Calculated properties

orthorhombic SrCa₃O₄ (No. 65) by r2SCAN+rVV10 -> hole Fröhlich coupling constant α 3.93, large hole polaron binding energy 274.8 meV, m_pol* (large hole polaron) 3.807 m₀, total (electronic + ionic) dielectric constant used for polaron modeling 15.4, average LO phonon energy 66 meV